Relaxed structures from a DFT study of NH2 adsorbed on Mo(321) precovered with 2.7 CH2CHCH2 per nm²

They can include metastable forms and reference structures, such as a clean host or a free molecule. Learned potentials proposed many of the starting structures, and made any amorphous part.

A slab (C9H17Mo66N), relaxed in rev-vdW-DF2 with the first 30 atoms held:
93
Lattice="9.9571 0 0 -1.9914 11.1768 0 0 0 25" pbc="T T F"
Mo 0 0 6
Mo 7.966 1.863 6
Mo 5.974 3.726 6
Mo 3.983 5.588 6
Mo 1.991 7.451 6
Mo 0 9.314 6
Mo 2.987 0.532 6.841
Mo 0.996 2.395 6.841
Mo 8.961 4.258 6.841
Mo 6.97 6.121 6.841
Mo 4.978 7.983 6.841
Mo 2.987 9.846 6.841
Mo 5.974 1.065 7.683
Mo 3.983 2.927 7.683
Mo 1.991 4.79 7.683
Mo 0 6.653 7.683
Mo 7.966 8.516 7.683
Mo 5.974 10.379 7.683
Mo 8.961 1.597 8.525
Mo 6.97 3.46 8.525
Mo 4.978 5.322 8.525
Mo 2.987 7.185 8.525
Mo 0.996 9.048 8.525
Mo -0.996 10.911 8.525
Mo 3.983 0.266 9.366
Mo 1.991 2.129 9.366
Mo 0 3.992 9.366
Mo 7.966 5.854 9.366
Mo 5.974 7.717 9.366
Mo 3.983 9.58 9.366
Mo 6.991 0.8 10.212
Mo 5 2.662 10.21
Mo 2.988 4.552 10.222
Mo 1.014 6.386 10.219
Mo -0.991 8.255 10.236
Mo 6.997 10.107 10.22
Mo 0.047 1.299 11.049
Mo 6.001 5.046 11.038
Mo 2.021 8.753 11.042
Mo 8.01 3.179 11.061
Mo 4.011 6.901 11.079
Mo 0.037 10.616 11.064
Mo 2.998 1.851 11.846
Mo 5.009 9.29 11.849
Mo 1.014 3.746 11.915
Mo -0.979 5.585 11.896
Mo 6.978 7.44 11.888
Mo 3.012 11.168 11.899
Mo 7.964 0.514 12.742
Mo 5.975 2.366 12.734
Mo 4.026 4.179 12.723
Mo 0.022 7.919 12.753
Mo 1.991 6.124 12.914
Mo 7.985 9.846 12.866
Mo 1.04 1.137 13.473
Mo 8.989 2.898 13.469
Mo 6.963 4.781 13.483
Mo 4.968 6.649 13.503
Mo 0.98 10.371 13.471
Mo 2.992 8.585 13.552
Mo 2.099 3.438 14.236
Mo 4.011 1.645 14.315
Mo 7.963 7.24 14.306
Mo 5.933 9.075 14.283
Mo 3.964 10.908 14.297
Mo -0.203 5.311 14.404
C -0.958 10.521 14.914
C 3.028 6.768 15.055
C 2.05 5.614 15.157
C 7.952 9.514 15.334
H 0.046 10.174 15.334
H 0.825 0.326 15.448
C 8.122 3.888 15.42
H 4.071 6.403 15.359
H 6.994 4.113 15.469
H 8.247 2.786 15.598
H 2.616 4.753 15.684
C 2.688 8.064 15.684
H -1.478 8.631 15.802
H 1.251 5.905 15.891
N 5.145 0.821 15.969
H 1.656 8.139 16.052
C 6.748 9.957 16.086
C 8.911 4.717 16.323
C 8.598 6.137 16.295
H 7.485 6.337 16.287
H 6.697 11.028 16.316
H 3.426 8.439 16.402
H 5.756 1.486 16.455
H 4.64 0.281 16.68
H 6.49 9.315 16.943
H -0.852 6.76 17.043
H -0.423 4.266 17.101

A slab (C9H17Mo66N), relaxed in rev-vdW-DF2 with the first 30 atoms held:
93
Lattice="9.9571 0 0 -1.9914 11.1768 0 0 0 25" pbc="T T F"
Mo 0 0 6
Mo 7.966 1.863 6
Mo 5.974 3.726 6
Mo 3.983 5.588 6
Mo 1.991 7.451 6
Mo 0 9.314 6
Mo 2.987 0.532 6.841
Mo 0.996 2.395 6.841
Mo 8.961 4.258 6.841
Mo 6.97 6.121 6.841
Mo 4.978 7.983 6.841
Mo 2.987 9.846 6.841
Mo 5.974 1.065 7.683
Mo 3.983 2.927 7.683
Mo 1.991 4.79 7.683
Mo 0 6.653 7.683
Mo 7.966 8.516 7.683
Mo 5.974 10.379 7.683
Mo 8.961 1.597 8.525
Mo 6.97 3.46 8.525
Mo 4.978 5.322 8.525
Mo 2.987 7.185 8.525
Mo 0.996 9.048 8.525
Mo -0.996 10.911 8.525
Mo 3.983 0.266 9.366
Mo 1.991 2.129 9.366
Mo 0 3.992 9.366
Mo 7.966 5.854 9.366
Mo 5.974 7.717 9.366
Mo 3.983 9.58 9.366
Mo 6.986 0.81 10.209
Mo 4.998 2.674 10.218
Mo 2.993 4.544 10.239
Mo 1.021 6.384 10.218
Mo -0.978 8.249 10.221
Mo 6.988 10.119 10.213
Mo 0.038 1.317 11.037
Mo 6.002 5.049 11.045
Mo 2.026 8.749 11.03
Mo 8.003 3.179 11.074
Mo 4.015 6.904 11.085
Mo 0.03 10.623 11.053
Mo 4.972 0.004 11.857
Mo 2.995 1.859 11.879
Mo 0.994 3.736 11.915
Mo -0.974 5.595 11.899
Mo 6.978 7.446 11.865
Mo 5.002 9.32 11.897
Mo 7.958 0.528 12.743
Mo 7.952 9.822 12.749
Mo 5.985 2.36 12.76
Mo 4.042 4.18 12.752
Mo 0.016 7.962 12.755
Mo 2.01 6.113 12.908
Mo 1.014 10.371 13.444
Mo 1.01 1.042 13.501
Mo 9.004 2.906 13.478
Mo 6.975 4.813 13.493
Mo 4.988 6.675 13.5
Mo 3.02 8.607 13.532
Mo 3.915 1.548 14.325
Mo 2.057 3.507 14.292
Mo 7.921 7.279 14.293
Mo 6.019 9.069 14.287
Mo 4.007 10.941 14.325
Mo -0.175 5.321 14.396
C 3.04 6.839 15.048
C 2.038 5.705 15.161
C 8.145 3.959 15.441
H 4.072 6.466 15.371
C 2.228 0.157 15.454
H 1.12 0.454 15.531
H 7.015 4.176 15.483
H 8.266 2.865 15.648
H 2.624 4.852 15.651
C 2.704 8.143 15.664
H 0.294 10.25 15.7
H 1.265 5.997 15.917
N 5.341 10.313 15.915
H 1.67 8.221 16.022
C 2.831 2.424 16.232
C 8.634 6.239 16.244
H 7.516 6.45 16.249
H 6.022 11.01 16.233
C 3.092 0.998 16.287
H 1.717 2.655 16.264
C 8.931 4.815 16.328
H 3.427 8.5 16.405
H 4.931 9.869 16.745
H 3.384 3.047 16.944
H -0.814 6.895 16.962
H 3.715 0.55 17.066
H -0.419 4.386 17.131
